Calculated properties

According to transition-state theory on r²SCAN+rVV10, HfI4 adsorbed on amorphous WO3 with 4.1 × 10¹⁴ OH/cm² (model of W native oxide) (1.46 nm² cell, gas at 10 Pa) (remark: not checked against measurements; one patch of a glass that a learned potential made) has a log₁₀ of the equilibrium fractional surface coverage of the undissociated molecule at 250 °C, reactions excluded of -2.6.